Computed values

compound, space group, functional, result
ZnCa3Ge5O14, P321, r2SCAN meta-GGA, hole eff. mass (c direction) 2.0 m₀
C12H9F3N2Si, P-1, r²SCAN+rVV10, hole eff. mass (8° from [11−1]) 0.73 m₀; hole eff. mass (8° from [1−10]) 4.8 m₀; hole eff. mass (9° from [111]) 11 m₀